Simulation summary

HfC in P-3m1 by r²SCAN -> net spin moment 0.0 μB per atom
SmO(OH) in P6₃mc, hexagonal by vdW-DF-cx (remark: 4f moments left out) -> net spin moment 0.0 μB per atom
SrZrO₃ in Pnma, orthorhombic by GGA-PBE -> net spin moment 0.0 μB per atom
NiMnTiO4 in Imma by r2SCAN+U -> net spin moment 0.4 μB per atom
GeBrCl in R3̄, rhombohedral by r2SCAN+rVV10 -> net spin moment 0.0 μB per atom
K₂PtSe₂ in Immm, orthorhombic by vdW-DF-cx -> net spin moment 0.0 μB per atom
ZrPt₄ in P4/m, tetragonal by GGA-PBE -> net spin moment 0.0 μB per atom
NbIrSb in F4̄3m, cubic by GGA-PBE -> net spin moment 0.1 μB per atom
wurtz-kesterite Li₂CoSnS₄ by r²SCAN -> net spin moment 0.0 μB per atom
LaNi2H6 in P6/mmm by r²SCAN -> net spin moment 0.0 μB per atom
CsTlBa₂I₆ in Pmn2₁, orthorhombic by GGA-PBE -> net spin moment 0.0 μB per atom
RbLi₂InBr₄ in Amm2, orthorhombic by r2SCAN+rVV10 -> net spin moment 0.0 μB per atom
KTaSe₃ in Pna2₁, orthorhombic by r²SCAN -> net spin moment 0.0 μB per atom
Sr3Cr2H2O5 in I4/mmm by GGA-PBE -> net spin moment 0.0 μB per atom
PdBiSb in P213 by r²SCAN -> net spin moment 0.0 μB per atom
NaV2F6 in C2/m by r2SCAN+rVV10 (remark: the magnetic order is undecided) -> net spin moment 0.6 μB per atom